Simulation summary

trigonal Zn4SSe3 in P3m1; evGW@r2SCAN; theoretical band gap E_g: 3.09 eV
SrScSb in I4/mmm; revTPSS; theoretical band gap E_g: 0.00 eV
trigonal TiMoGeC3 in P3m1; LDA; theoretical band gap E_g: 0.00 eV
orthorhombic Ra3SrSe4 in Cmmm; HSE06; theoretical band gap E_g: 2.99 eV
cubic ZrPtGe in F-43m, at 4.5 GPa; DD-r2SCANH; theoretical band gap E_g: 1.64 eV
hexagonal Ta2N (ditantalum nitride) in P63/mmc; HSE06; theoretical band gap E_g: 0.00 eV; vs experiment: Ta2N (phase not stated): band gap = 0 eV (metallic, no gap)
tetragonal KLiHgSe2 in I-4m2; GW (G0W0 from r2SCAN); theoretical band gap E_g: 1.65 eV
tetragonal CoAg5 in P4/mmm; HSE06; theoretical band gap E_g: 0.00 eV
trigonal ZnHgTe2 in P3m1; WC (remark: doubtful: the gap is so narrow that the bands may be crossed or inverted); theoretical band gap E_g: 0.10 eV
tetragonal In5GaAs6 in P-4m2; LAK; theoretical band gap E_g: 0.58 eV
rhombohedral Pb7STe6 in R-3m; CAM-B3LYP; theoretical band gap E_g: 3.23 eV
tetragonal NaAlPo2 in I4/mcm; HSE06; theoretical band gap E_g: 1.44 eV
tetragonal Zn4S2SeTe in P4mm; r²SCAN; theoretical band gap E_g: 0.00 eV
tetragonal Pd5Cu in P4/mmm; vdW-DF-cx; theoretical band gap E_g: 0.00 eV
monoclinic TaTiW2 in P2/m; HSE06; theoretical band gap E_g: 0.00 eV
trigonal FrCu3S2 in P-3m1; r2SCAN+SOC; theoretical band gap E_g: 1.79 eV
monoclinic SiGe5P6 in Cm; r2SCAN+D3(BJ); theoretical band gap E_g: 0.00 eV
monoclinic Pd5Ge in C2/m; HISS; theoretical band gap E_g: 0.00 eV
tetragonal BeCu2SiS4 in I-42m; AK13; theoretical band gap E_g: 2.12 eV
hexagonal SrPdCd4 in P-6m2, on the lattice of SrPdAg4; HISS+SOC; theoretical band gap E_g: 0.00 eV
Rb2Li2ZnCdSe4 in C222; GGA-PBEsol; theoretical band gap E_g: 1.67 eV
tetragonal AuGaSe2 in I-42d, on the lattice of AgGaSe2; HSE06; theoretical band gap E_g: 0.19 eV
Sc3Se2S in Immm, +2% uniaxial strain along [001]; HSE06; theoretical band gap E_g: 0.00 eV
rhombohedral LiIrSe2 in R-3m, +3% biaxial strain in the (11-20) plane, other dimensions held; HSE06; theoretical band gap E_g: 1.68 eV